Q: What does HSE give for triclinic K2S9Si4 (P1)?
A: The computed direct band gap is 3.65 eV.

Q: What does HSE give for orthorhombic Ba2S4Si (Ama2)?
A: The computed direct band gap is 4.33 eV.

Task: estimate the HSE result for rhombohedral Cd2LuNbO6 (R-3).
Answer: computed direct band gap 4.40 eV and crystal density 7.41 g/cm³

Q: What does HSE give for orthorhombic Ba5Sb4 (Cmce)?
A: The computed direct band gap is 1.12 eV.

Task: estimate the r²SCAN result for orthorhombic CrFeRb2S4 (Fddd).
Answer: computed direct band gap 0.88 eV

Q: What does HSE give for NaMgF3 (Pnma)?
A: The computed direct band gap is 9.40 eV.

Q: What does r²SCAN+U give for triclinic Cr2F6Li (P1)?
A: The computed direct band gap is 0.98 eV.

Task: estimate the HSE result for orthorhombic GeLi5N3 (C2221).
Answer: computed direct band gap 4.08 eV

Q: What does HSE give for orthorhombic OsP4Si2 (Cmc21)?
A: The computed direct band gap is 1.77 eV.

Task: estimate the HSE result for LuCuS2 (P3m1).
Answer: computed direct band gap 3.13 eV

Task: estimate the HSE result for tetragonal CrF6Rb2Zn (P4/mmm).
Answer: computed direct band gap 3.70 eV and crystal density 4.52 g/cm³

Q: What does GGA-PBE give for orthorhombic AgCs2TaTe4 (Fddd)?
A: The computed direct band gap is 1.41 eV.

Task: estimate the HSE result for orthorhombic Cs3GaPb4 (Cmc21).
Answer: computed direct band gap 1.10 eV

Q: What does HSE give for double perovskite AlNbO6Sr2?
A: The computed direct band gap is 4.52 eV.

Task: estimate the HSE result for CsRb2LuTa2O8 (P-3m1).
Answer: computed direct band gap 6.03 eV

Task: estimate the HSE result for rhombohedral F3LiO2Tl2 (R-3m).
Answer: computed direct band gap 1.80 eV